Formula & Symmetry & System & Theory & Remark & Result \\
\hline
amorphous In-Ga-Zn oxide (In:Ga:Zn = 5:1:6) & - & O atom (bonded to 4 In; 3.28 Å from the defect) at an O vacancy (charge 0; the missing O was bonded to 1 In and 3 Zn; nearest metals In at 1.8 Å, Zn at 1.9 Å, Zn at 2.1 Å, Zn at 2.7 Å and Zn at 3.7 Å) & DFT (r2SCAN) & such values missed their lab check; a learned potential made the glass & quadrupole coupling C_Q of ¹⁷O 2.84 MHz; field-gradient asymmetry η 0.52 \\
N/Ru(10-10) with 1.1 N atoms nm⁻² adsorbed on the originally clean surface & - & reaction 1/2 N2(g) → N(surface), lateral cell area of 0.92 nm² & RPBE//r2SCAN+rVV10 & r2SCAN+rVV10 missed its lab check; r2SCAN+rVV10's magnetism here may be an artefact & mean reaction energy (from zero up to this coverage) -0.29 eV \\
Pb2ZrTiO6 & R3m & Ir on Ti's site & DFT (r2SCAN) & the spin is unsure; this charge state isn't settled & local moment on the Ir atom (charge +4, in its PAW sphere) 0.73 μB \\
polar orthorhombic HfO2 & Pca21, orthorhombic & La substituting for Hf adjacent to C substituting for O, charge 0, spin 1/2, on the O site with 4 Hf at a mean 2.18 Å, about C1 symmetry, nucleus: O with 3 Hf at 2.01 to 2.22 Å, 2.81 Å from the atom with the most spin & hybrid DFT (HSE06) & the electron may be partly the host's own & isotropic ¹⁷O hyperfine coupling a -7.78 MHz; axial ¹⁷O hyperfine coupling b (A∥ = a + 2b) -3.77 MHz; quadrupole coupling eQVzz/h of ¹⁷O 1.91 MHz; field-gradient asymmetry η 0.41; net spin on the atom (in its Voronoi cell) 0.027 electrons; net s spin on the atom (in its PAW sphere) 0.001 electrons \\
4H-SiC & P63mc, hexagonal & F substituting for C adjacent to C on the Si site, 4H polytype, charge 0, spin 1/2, on the hexagonal site of Si and the quasi-cubic site of C, about Cs symmetry, nucleus: C with 1 C at 1.57 Å and 3 Si at 1.91 to 2.00 Å, 1.57 Å from the atom with the most spin & DD-PBE0 on HSE06 geometries & - & isotropic ¹³C hyperfine coupling a -22.3 MHz; axial ¹³C hyperfine coupling b (A∥ = a + 2b) 0.60 MHz; net spin on the atom (in its Voronoi cell) 0.004 electrons \\
amorphous In-Ga-Zn oxide (In:Ga:Zn = 3:2:1) & - & Ga atom (bonded to 5 O; 2.49 Å from the defect) at an O vacancy holding two H (charge +2; as one H on metal and a hydroxyl; the missing O was bonded to 2 In and 2 Ga; nearest metals Ga at 1.7 Å, In at 2.3 Å, In at 2.4 Å, Ga at 2.6 Å and In at 3.5 Å) & HSE06 on r2SCAN geometries & such values missed their lab check; a learned potential made the glass & quadrupole coupling C_Q of ⁷¹Ga -19.4 MHz \\
AlCpCl adsorbed on Al-terminated Ni2Al3(10-11) & - & - & rev-vdW-DF2 & this method missed its lab check & formation energy (against Al(s), CH4(g), HCl(g) and H2(g)) 3.14 eV \\
reaction SiH3N(CH3)2* → N(CH3)2* + SiH3* on Si-terminated NiSi2(111) precovered with 3.5 N(CH3)2 per nm² & - & simulation cell of 1.15 nm² in the surface plane & r2SCAN+rVV10//rev-vdW-DF2 & the same calculation in rev-vdW-DF2 missed its lab check on clean surfaces' barriers; the layer rearranges into a higher form than its reference, and a lower one may exist; it binds differently on the clean surface; the clean surface's value is doubtful & energy of the transition state less that on the clean surface, both relative to the gas 1.51 eV \\